DFT results

## PtCuF6 (P-1)
mBEEF results
remark: doubtful
calculated widest gap in the density of states around EF: 0.970 eV

## ordered MoS0.5Te1.5 (P3m1), neutral Te vacancy (site 2 of 3), periodic cell with 24 atoms
MN15 results
remark: doubtful: the step to a band edge, which was taken from another method's bands, may not hold here
calculated widest gap in the density of states around EF: 1.994 eV
calculated HOMO-LUMO gap: 1.994 eV

## ZrS3 (P21/m), V substituting for Zr, 1 in 8
DD-RSH-CAM results
remark: doubtful: the k-points may have missed a band edge, or a crossing of bands
calculated widest gap in the density of states around EF: 2.207 eV
calculated HOMO-LUMO gap: 2.207 eV
experiment: undoped ZrS3 (monoclinic, P21/m): optical gap 2.17 eV (single crystal, optical transmission)

## InGa5AlP7 (Imm2)
optB88-vdW results
calculated widest gap in the density of states around EF: 1.427 eV
calculated HOMO-LUMO gap: 1.427 eV

## Cu2Ga2S3Te (C2), Hg substituting for Ga, 1 in 8
LDA results
calculated widest gap in the density of states around EF: 0.401 eV
calculated HOMO-LUMO gap: 0.000 eV

## CaLiCl3 (R3c)
HSE06 results
calculated widest gap in the density of states around EF: 7.149 eV
calculated HOMO-LUMO gap: 7.149 eV

## MoCo2Si3 (R3m), Ge at the Si position (site 1 of 3), sublattice concentration 1/12
evGW0@r2SCAN results
calculated widest gap in the density of states around EF: 0.540 eV
calculated HOMO-LUMO gap: 0.540 eV

## Au3Lu3Sb4 (I-43d)
RS-DDH results
calculated widest gap in the density of states around EF: 0.837 eV
calculated HOMO-LUMO gap: 0.837 eV

## ordered In0.75Ga0.25Sb (I-42m)
HSE06 results
calculated widest gap in the density of states around EF: 0.357 eV
calculated HOMO-LUMO gap: 0.357 eV

## sulphur (P32)
ωB97X results
calculated widest gap in the density of states around EF: 7.960 eV
calculated HOMO-LUMO gap: 7.960 eV
experiment: S (orthorhombic, Fddd): band gap 2.6 eV

## TlNaO2 (I41/amd)
r2SCAN-L results
calculated widest gap in the density of states around EF: 0.879 eV
calculated HOMO-LUMO gap: 0.879 eV

## ordered K0.5Na0.5NbO3 (Pm)
DD-RSH-CAM results
calculated widest gap in the density of states around EF: 4.417 eV
calculated HOMO-LUMO gap: 4.417 eV

## Zn5Mg2O7 (Immm)
r2SCANh results
calculated widest gap in the density of states around EF: 3.181 eV
calculated HOMO-LUMO gap: 3.181 eV

## tetragonal strontium hafnate (I4/mcm), Ta at the Sr position, sublattice concentration 1/8
HSEsol results
calculated widest gap in the density of states around EF: 3.614 eV
calculated HOMO-LUMO gap: 1.544 eV
cell spin magnetic moment: 3 Bohr magnetons
max. atomic spin moment ms: 1.875 Bohr magnetons
experiment: undoped SrHfO3 (cubic perovskite, Pm-3m): band gap 6.1 eV

## magnesium boron nitride (P4/mmm), In at the Mg position (4-fold site), sublattice concentration 1/24
r2SCAN+rVV10 results
calculated widest gap in the density of states around EF: 0.570 eV
calculated HOMO-LUMO gap: 0.000 eV

## silicon dioxide (P-1), Pb at the Si position (site 2 of 2), sublattice concentration 1/12
r2SCAN0 results
calculated widest gap in the density of states around EF: 5.676 eV
calculated HOMO-LUMO gap: 5.676 eV
experiment: undoped SiO2 (phase not stated): band gap 9.0 eV (300 K)

## ordered ZnS0.25Te0.75 (P1), neutral S vacancy, periodic cell with 32 atoms
HSE06 results
calculated widest gap in the density of states around EF: 2.202 eV
calculated HOMO-LUMO gap: 2.202 eV

## potassium tritelluride (Pnma), Sr at the K position, sublattice concentration 1/16
PBEsol results
calculated widest gap in the density of states around EF: 0.396 eV
calculated HOMO-LUMO gap: 0.000 eV

## HSbS2 (P-1), neutral Sb vacancy, periodic cell with 32 atoms
HSE06+D3(BJ) results
remark: doubtful
calculated widest gap in the density of states around EF: 0.693 eV

## AlGaInSb3 (Cm), neutral Ga antisite on the In site, periodic cell with 36 atoms
evGW0@PBEsol results
calculated widest gap in the density of states around EF: 0.845 eV
calculated HOMO-LUMO gap: 0.845 eV

## PdCs2H4 (P42/mnm), neutral native H interstitial, periodic cell with 28 atoms
PBEsol+SOC results
remark: doubtful
calculated widest gap in the density of states around EF: 1.047 eV

## 6H-zinc(II) sulfide (P63mc), Te at the S position (site 1 of 3), sublattice concentration 1/24
LDA results
calculated widest gap in the density of states around EF: 1.614 eV
calculated HOMO-LUMO gap: 1.614 eV
experiment: undoped ZnS (6H, P63mc): band gap 3.84 eV

## rhombohedral lanthanum aluminum oxide, Sn at the Al position, sublattice concentration 1/8
HSE06 results
remark: doubtful: the k-mesh, or the interpolation on it, may be too coarse
calculated widest gap in the density of states around EF: 5.279 eV
experiment: undoped LaAlO3 (perovskite, R-3c): band gap 5.6 eV

## CsH6AsC2Se2 (C2/c), Si at the As position, sublattice concentration 1/4
PBEsol results
calculated widest gap in the density of states around EF: 1.773 eV
calculated HOMO-LUMO gap: 0.518 eV